A Hf atom (bonded to 4 Cl, and to 2 N of the surface) of intact adsorbed HfCl4 on TiN(111) with a complete NH monolayer at the would-be N positions (coverage 1.08 × 10¹⁴ cm⁻²) was studied in r2SCAN ΔSCF on r2SCAN+rVV10 geometries (remark: not checked against measurements; an idealized termination; less sure for a transition metal in a compound), where its work-function-corrected Hf 4f7/2 binding energy shift vs. Hf with 4 bonded Cl neighbours in HfCl4 vapour (Φ of the adsorbate-free surface added) equals -5.18 eV, its Hf 4f7/2 binding-energy shift excluding final-state relaxation, with the pre-adsorption surface work function added (reference: Hf bonded to 4 Cl in gas-phase HfCl4) equals -2.89 eV and its final-state (FS) term of the Hf 4f7/2 CLS (ref. Hf bound to 4 Cl in HfCl4 gas, adsorbate-free surface WF added) equals -2.29 eV.

A surface Hf atom (bonded to 6 O, and to N of the adsorbate; 1.8 Å below the adsorbate-free surface's top heavy atom; one of 2 alike) beside the adsorbed product of the step O-H* + Ga(NMe2)3 → O-Ga(NMe2)2* + HNMe2 on HfO2(-111) (monoclinic, hydroxylated, 2.3 terminal OH nm⁻² + 2.3 bridging OH nm⁻²) (coverage 0.76 × 10¹⁴ cm⁻²) was studied in HSE06 ΔSCF on r2SCAN+rVV10 geometries (remark: its lab check passed, but had no case like this; the product may have lower forms; less sure for a transition metal in a compound), where its hafnium 4f7/2 core-electron binding energy shift (ΔCEBE) from the same level in the substrate equals 0.11 eV.

Within PBEsol ΔSCF on r2SCAN+rVV10 geometries, a Hf atom (in C16H41HfN4; bonded to 4 N, and to O of the surface) of reacted Hf(NEt2)4 (turned into C16H41HfN4 (with H from the slab, on O)) on Si(100)-(2×1), with one OH and one H on each dimer, and every OH on the same side of the row (coverage 0.42 per nm²) (remark: not checked against measurements; the surface is metastable, as it has a lower form; other products may be lower; less sure for a transition metal in a compound) is found to have a core-level Hf 4f7/2 binding-energy shift (relative to Hf bonded to 4 N in gaseous Hf(NEt2)4) of 0.06 eV.

Within r2SCAN ΔSCF on r2SCAN+rVV10 geometries, a Hf atom (in C6H18HfN3; bonded to 3 N, and to 3 Pt of the surface) of the adsorbed product of the step Hf(NMe2)4 → Hf(NMe2)3* + NMe2* on clean Pt(111) surface (coverage 0.94 × 10¹⁴ cm⁻²) (remark: not checked against measurements; the program warned about the relaxation's electronic state; the product may have lower forms; less sure for a transition metal in a compound) is found to have a ΔBE Hf 4f7/2 + φ (ref. Hf bonded to 4 N in gaseous Hf(NMe2)4, φ of the adsorbate-free surface) of 0.63 eV, an initial-state part of the Hf 4f7/2 shift (relative to Hf bonded to 4 N in gaseous Hf(NMe2)4, after adding the adsorbate-free surface's work function) of 2.69 eV and a final-state (screening) part of the Hf 4f7/2 shift (relative to Hf bonded to 4 N in gaseous Hf(NMe2)4, after adding the adsorbate-free surface's work function) of -2.06 eV.

A Hf atom (bonded to 4 I, and to 3 Co of the surface) of intact adsorbed HfI4 on clean Co(0001) surface (coverage 1.19 × 10¹⁴ cm⁻²) was studied in r2SCAN ΔSCF on r2SCAN+rVV10 geometries (remark: not checked against measurements; about the mean of a spin-split line; less sure for a transition metal in a compound), where its work-function-corrected Hf 4f7/2 binding energy shift vs. Hf with 4 bonded I neighbours in HfI4 vapour (Φ of the adsorbate-free surface added) equals -2.80 eV, its Hf 4f7/2 binding-energy shift excluding final-state relaxation, with the pre-adsorption surface work function added (reference: Hf bonded to 4 I in gas-phase HfI4) equals -0.33 eV and its final-state (FS) term of the Hf 4f7/2 CLS (ref. Hf bound to 4 I in HfI4 gas, adsorbate-free surface WF added) equals -2.47 eV.

A Hf atom (bonded to 4 Cl, and to 2 O of the surface) of intact adsorbed HfCl4 on hydroxylated hexagonal La2O3(0001), with 10.0 OH per nm² (coverage 0.83 per nm²) was studied in r2SCAN ΔSCF on r2SCAN+rVV10 geometries (remark: not checked against measurements; one of several forms of this termination; the surface is metastable, as it has a lower form; a bond of the surface opens; a little less sure, as it converged slowly; less sure for a transition metal in a compound), where its ΔBE(Hf 4f7/2) vs. gas-phase HfCl4 (reference Hf bonded to 4 Cl) equals -3.98 eV and its Hf 4f7/2 BE shift due to final-state effects, referenced to Hf with 4 bonded Cl neighbors in HfCl4 vapor equals -1.21 eV.

Within HSE06 ΔSCF on r2SCAN+rVV10 geometries, a Hf atom (bonded to 4 F, and to 3 O of the surface) of intact adsorbed HfF4 on hydroxylated (001) surface of anatase TiO2 with 4.7 terminal OH groups per nm² (coverage 0.78 × 10¹⁴ cm⁻²) (remark: not checked against measurements; the real surface's full reconstruction is left out; less sure for a transition metal in a compound) is found to have a ΔBE(Hf 4f7/2) vs. gas-phase HfF4 (reference Hf bonded to 4 F) of -2.37 eV.

A Hf atom (bonded to 4 N, and to O of the surface) of intact adsorbed Hf(NEtMe)4 on amorphous SiO2 surface at a coverage of 4.1 F atoms per nm² (coverage 0.69 × 10¹⁴ cm⁻²) was studied in r2SCAN ΔSCF on r2SCAN+rVV10 geometries (remark: not checked against measurements; one small patch, and a learned potential made the glass; the surface is metastable, as it has a lower form; less sure for a transition metal in a compound), where its Hf 4f7/2 XPS chemical shift vs. Hf bonded to 4 N in TEMAHf vapor equals 1.09 eV, its initial-state part of the Hf 4f7/2 binding-energy shift relative to Hf bonded to 4 N in gaseous Hf(NEtMe)4 equals 1.63 eV and its core-hole screening contribution to the Hf 4f7/2 BE shift, referenced to Hf bonded to 4 N in gaseous tetrakis(ethylmethylamino)hafnium equals -0.54 eV.

A Hf atom (in C9H24HfN3; bonded to 3 N, and to 3 O of the surface) of the adsorbed product of the step O-H* + Hf(NEtMe)4 → O-Hf(NEtMe)3* + HNEtMe on hydroxylated m-ZrO2(-111) termination (per nm²: 2.3 terminal OH, 2.3 μ-OH, 2.3 H2O) (coverage 0.75 × 10¹⁴ cm⁻²) was studied in PBEsol ΔSCF on r2SCAN+rVV10 geometries (remark: not checked against measurements; the product may have lower forms; less sure for a transition metal in a compound), where its Hf 4f7/2 XPS chemical shift vs. Hf bonded to 4 N in TEMAHf vapor equals 0.29 eV.